Simulation summary

DFT (r2SCAN) run on tetragonal TaAs (tantalum arsenide) in I41md, (001) surface plane, terminated by Ta over As finished: E_vac − EF = 4.25 eV
DFT (r2SCAN) run on cubic antiperovskite manganese copper nitride, (100) surface plane, terminated by MnCu over Mn2N finished: E_vac − EF = 4.13 eV
DFT (r2SCAN) run on orthorhombic intermetallic Sr3Ga4 in Immm, (013) surface plane, terminated by Sr over Ga finished: E_vac − EF = 2.57 eV
DFT (r2SCAN) run on tetragonal intermetallic MnCo2Al3 in P4/mmm, (001) surface plane, terminated by Mn over Al finished: E_vac − EF = 3.71 eV